1. Ca2AuAs (Fm-3m): HSE06 theoretical band gap 0.3 eV
2. In2AlGaP3As (Cm), under biaxial strain of +1% in the (010) plane: HSE06 theoretical band gap 1.6 eV
3. intermetallic Sc3Hf2AlRh6 (Immm), under biaxial strain of -3.6% in the (010) plane: r2SCAN+SOC theoretical band gap 0.0 eV
4. CoSb2-type iridium dinitride, -1.2% [010] uniaxial strain: HSE06 theoretical band gap 1.1 eV
5. Sr2IrPtN2 (strontium iridium platinum nitride) (Pmmm): SCAN+rVV10 theoretical band gap 0.0 eV
6. MgHg2Be2S5 (Imm2): r²SCAN theoretical band gap 1.2 eV
7. Cs3TlF4 (R3m), +2% biaxial strain in the (0001) plane, other dimensions held: HSE06 theoretical band gap 5.2 eV
8. GeSi5 (P3m1), pressurized to 1.5 GPa: LDA+SOC theoretical band gap 0.4 eV
9. CdZn2O3 (cadmium zinc oxide) (P6_3mc), same cell size and shape as MgZn2O3: DD-r2SCANH theoretical band gap 2.1 eV
10. MgZnS2 (magnesium zinc sulfide) (P3m1), ε_biax = +2.4% in the (0001) plane, all other strains zero: DD-RSH-CAM theoretical band gap 4.1 eV
11. GaAl3P3Sb (R3m): r²SCAN theoretical band gap 0.9 eV
12. K3RbF8 (potassium rubidium fluoride) (Immm): HSE06 theoretical band gap 0.0 eV